First-principles data

crystal	symmetry	case	theory	cell volume per atom [Å3/atom]
rhombohedral GeC	No. 166	(10-10) biaxial strain, ε = -1.5%	GFN1-xTB (tight binding)	12.6
cubic CaMgAgY	No. 216	uniaxial strain ε = +3.6% along [110]	PET-OMat-S (machine-learned potential)	26.8